Within r²SCAN with HSE06 band edges, an Al-for-Si substitution in ordered Mg0.5Hg0.5SiP2 (#82) (2b position, fractional coordinates 0, 0, 0.5) is found to have a unpaired electrons (charge 0) of 1 and a unpaired electrons (charge -1) of 0.00.
Within DFT (r2SCAN), the GdPtSb(1 1 1) surface (#216) (Sb termination above Pt, from the bulk band edges) is found to have an ionization energy of 4.96 eV.
A dilute Si solute in Sc2Rh5ZnB2 (#127) was studied in DFT (r2SCAN) (remark: it replaces Zn; with a chemical potential of -1.38 eV for the replaced atom), where its heat of solution from its element equals -2.73 eV.
Within DFT (r2SCAN), the C15 LaRh2(1 0 0) surface (a half-occupied layer of Rh termination above La) is found to have a work function of 3.29 eV.